We ran r2SCAN on Mg₇Al₂₂O₄₀ (C2) and found that its calculated band-gap energy is 5.35 eV.
When Cu₁₆Zn₈Sn₈PTe₇Se₂₃Br (Cm) is calculated with HSEsol, the total magnetic moment per atom is 0.00 μB/atom.
When Sc₂PtGe (P2₁/m) is calculated with r2SCAN, the formation energy per atom is -1.14 eV per atom.
We ran r²SCANh on GeTa₂O₆ (C2/c) and found that its formation energy per atom is -2.69 eV per atom.